DFT results

compound, functional, result
"a Σ11(113) grain boundary in Cu with C in hole 2 and C for its roomy atom, in a 4-fold cell", r²SCAN, E_seg per defect -0.831 eV; specific grain-boundary energy -0.272 J m-2; excess volume per unit area 0.473 angstrom; resistance-area product 0.4513 fΩ m²
Cu Σ5(210) GB with two O interstitials (sites 1 and 2), PET-MAD (a learned potential), E_seg per defect -1.14 eV; specific grain-boundary energy -1.58 J m-2; excess volume per unit area 2.05 angstrom
"Ga for Ge in plane 4 (site 3, with 2 Ge and 2 Si as neighbours) at a contact of amorphous Ti0.50(Si,Ge)0.50 on Si0.5Ge0.5, sample 1", "r2SCAN (VASP, relaxed, force limit: 0.01)", segregation energy relative to the bulk -0.268 eV; n-SBH change 0.789 eV; ΔV (doped − undoped) -1.29 Å3
substitutional B on Si site 11 (7 Ti and 2 Si neighbors) in the film of the amorphous Ti0.50Si0.50/Si contact (sample 8), "r2SCAN (VASP, relaxed, force limit: 0.01)", segregation energy relative to the bulk -0.62 eV; n-SBH change -0.0263 eV; ΔV (doped − undoped) -6.32 Å3
"Se for Si in plane 2 (site 1, with 4 Si as neighbours) at a contact of amorphous Ti0.50Si0.50 on Si, sample 23", "r2SCAN (VASP, relaxed)", segregation energy relative to the bulk -0.86 eV; n-SBH change -0.364 eV; ΔV (doped − undoped) 3.01 Å3
"antimony migrating along the Si(0)-Si(III)-O linkage at the +0.4% strained interface between (001) silicon and SiO2 (model B, entry 5, 2.34 Å Si-Si bond, 137° Si-O-Si angle)", PET-MAD (a learned potential), energy difference for the hop (final minus initial) 0.957 eV; migration energy 1.18 eV
oxygen on Ru(0001), "r2SCAN (VASP, four layers)", O adsorption energy at 1/4 ML coverage -3.03 eV; oxygen adsorption energy for the coverage step from 1/4 to 1/2 ML -2.40 eV; adsorption energy E_ads of the O added between 1/2 and 1 ML -1.82 eV; Δφ(θ = 1/4 ML) 0.20 eV
"boron replacing silicon at site 1 (surrounded by 2 Ge and 2 Si) in atomic layer 1 of sample 13 of an amorphous Ti0.50(Si,Ge)0.50 contact on Si0.5Ge0.5", "PET-MAD (a learned potential, unrelaxed)", segregation energy relative to the bulk -0.21 eV
Cu Σ13(510) GB with substitutional C at the large-volume site and substitutional S at the small-volume site, PET-MAD (a learned potential), E_seg per defect -0.321 eV; excess volume per unit area 1.08 angstrom
"Si migration along the Si²⁺–O–Si⁴⁺ path at the Si(001)/SiO2 interface (model A, across-type path 17, Si–O–Si angle 144°)", PET-MAD (a learned potential), form. energy w.r.t. the atom in c-Si 2.41 eV; energy difference for the hop (final minus initial) 0.674 eV
oxygen on a monolayer of Pt on Re(0001) at +1.5% strain, PET-MAD (a learned potential), O adsorption energy at 1/4 ML coverage -1.63 eV; oxygen adsorption energy for the coverage step from 1/4 to 1/2 ML -1.02 eV; adsorption energy E_ads of the O added between 1/2 and 1 ML 0.104 eV; ω⊥ of adsorbed O at θ = 1/4 ML 398 cm⁻¹
"Al migration along Si²⁺–O–Si³⁺ at the Si(001)/SiO2 interface under -1.2% strain (model B, across site 19, Si–O–Si angle 148°)", PET-MAD (a learned potential), form. energy w.r.t. the atom in c-Si 2.29 eV; energy difference for the hop (final minus initial) 1.21 eV